crystal, symmetry, system, theory, remark, result
SnGe2SiSe8, "P-4, No. 81", "arsenic substitutional on selenium (As_Se) (next to 1 Ge and 1 Si), 1/16 substitution", r²SCAN+D3(BJ), -, net spin moment of the cell 1 μB; largest spin moment on one atom 0.388 μB
Mg3ZnSe4, "P-43m, No. 215", "antimony substitutional on selenium (Sb_Se), 1/16 substitution", BLYP+D3(BJ), -, net spin moment of the cell 1 μB; largest spin moment on one atom 0.536 μB
Mg3Sc4Se8, "C2/m, No. 12", "manganese substitutional on magnesium (Mn_Mg) (site 1 of 2), 1/6 substitution", HISS, -, net spin moment of the cell 3.944 μB; largest spin moment on one atom 4.582 μB
orthorhombic LaGaO3, "Pnma, No. 62", "strontium substitutional on lanthanum (Sr_La), 1/8 substitution", r²SCAN, -, net spin moment of the cell 0.999 μB; largest spin moment on one atom 0.056 μB
FeGa3, "P42/mnm, No. 136", "bismuth substitutional on iron (Bi_Fe), 1/8 substitution", r²SCAN, "doubtful: the moment doesn't fit the electron count, so bands are partly filled on this k-mesh", net spin moment of the cell 6.587 μB; largest spin moment on one atom 1.616 μB
tavorite LiFeSO4F, -, "vanadium substitutional on sulfur, 1/4 substitution", r²SCAN+rVV10, doubtful, net spin moment of the cell 0.074 μB; largest spin moment on one atom 3.701 μB
Ca4NiO6, "R-3c, No. 167", "scandium substitutional on calcium (Sc_Ca) (8-fold site), doped with 12.5% scandium", r²SCAN, -, net spin moment of the cell 1 μB; largest spin moment on one atom 0.836 μB
GdSeO3Cl, "Pnma, No. 62", "phosphorus substitutional on oxygen (P_O) (2-fold site), 1/12 substitution", PBEsol+SOC, doubtful, "net spin moment of the cell 28.82 μB; largest spin moment on one atom 6.742 μB; largest orbital moment on one atom, in size 0.034 μB"
ScSbNi2O6, "R3, No. 146", "germanium substitutional on nickel (Ge_Ni) (site 2 of 2), 1/8 substitution", r²SCAN, -, net spin moment of the cell 2 μB; largest spin moment on one atom 1.631 μB
chalcopyrite MgGeAs2, -, "cobalt substitutional on magnesium (Co_Mg), 1/8 substitution", rSCAN, -, net spin moment of the cell 3 μB; largest spin moment on one atom 2.315 μB
Ni2Mo3O8, P63mc, "Cr substituting for Ni (4-fold site), 1 in 4", AM05, "doubtful: the moment doesn't fit the electron count, so bands are partly filled on this k-mesh", net spin moment of the cell 8.961 μB; largest spin moment on one atom 3.128 μB
rock-salt SnSe, "Fm-3m, No. 225", "cobalt substitutional on tin (Co_Sn), doped with 3.7% cobalt", LDA, "doubtful: the moment doesn't fit the electron count, so bands are partly filled on this k-mesh", net spin moment of the cell 2.836 μB; largest spin moment on one atom 2.001 μB
Sc3GaN4, "Pmmm, No. 47", "silicon substitutional on nitrogen (Si_N) (site 4 of 5), doped with 6.25% silicon", HSE, doubtful, net spin moment of the cell 0.333 μB; largest spin moment on one atom 0.115 μB
Fe2Ga2S5, -, "chromium substitutional on iron (Cr_Fe) in a sheet, 1/8 substitution", HISS, not the ground state, net spin moment of the cell 16 μB; largest spin moment on one atom 3.517 μB
cubic perovskite BaSnO3, -, "calcium substitutional on tin (Ca_Sn), 1/8 substitution", B3LYP, doubtful, net spin moment of the cell 0.500 μB; largest spin moment on one atom 0.048 μB
Mg2TeCl2, R-3m, "Sb substituting for Te, 1 in 7", LDA, "doubtful: the moment doesn't fit the electron count, so bands are partly filled on this k-mesh", net spin moment of the cell 0.546 μB; largest spin moment on one atom 0.160 μB
In7P2Sb5, "Cm, No. 8", "neutral indium vacancy (V_In) (site 7 of 7), 42-atom supercell", r²SCAN, doubtful, net spin moment of the cell 1 μB
Mg2CdSe3, "Cc, No. 9", "arsenic substitutional on selenium (As_Se) (site 3 of 3), doped with 5.56% arsenic", r²SCAN, -, net spin moment of the cell 1 μB; largest spin moment on one atom 0.420 μB
K3NaCu2As2, "Pm, No. 6", "neutral arsenic vacancy (V_As) (9-fold site), 32-atom supercell", LDA, doubtful, net spin moment of the cell 0.500 μB; largest spin moment on one atom 0.115 μB
CsIrS2, "P63/mmc, No. 194", "arsenic substitutional on sulfur (As_S), 1/16 substitution", TASK, "doubtful: the moment doesn't fit the electron count, so bands are partly filled on this k-mesh", net spin moment of the cell 0.793 μB; largest spin moment on one atom 0.128 μB
Ba3SrNb2O9, "P-3m1, No. 164", "chlorine substitutional on oxygen (Cl_O) (6-fold site), 1/18 substitution", LAK, doubtful, net spin moment of the cell 0.365 μB; largest spin moment on one atom 0.225 μB
thiospinel Sc2MnS4, -, "neutral sulfur vacancy (V_S), 28-atom supercell", r²SCAN, "not the ground state; doubtful: the moment doesn't fit the electron count, so bands are partly filled on this k-mesh", net spin moment of the cell 18.36 μB; largest spin moment on one atom 4.339 μB
Sr2GeO4, P21/c, "P substituting for O (site 1 of 4), 1 in 16", r²SCAN, -, net spin moment of the cell 1 μB; largest spin moment on one atom 0.397 μB
hexagonal YGaO3, "P63cm, No. 185", "mercury substitutional on gallium (Hg_Ga), 1/6 substitution", LDA, -, net spin moment of the cell 1 μB; largest spin moment on one atom 0.167 μB